First-principles data

## Sn$_2$TiNbO$_6$ (P4/mmm)
LDA results
remark: doubtful: it includes the strain energy of another functional's geometry
formation energy from the elements: -2.4 eV/atom

## AgCo (P$\bar{6}$m2)
GGA-PBEsol results
average DOS within approximately ±0.2 eV of the Fermi level: 1.166 states/eV per atom
average electron speed at the Fermi level: 2.939 10⁵ m/s
spin polarisation in the vicinity of the Fermi level: -74.12 %
VRH shear modulus G: 54.12 GPa
Hill-averaged Young's modulus: 145.6 GPa
elastic modulus C$_{11}$: 267.1 GPa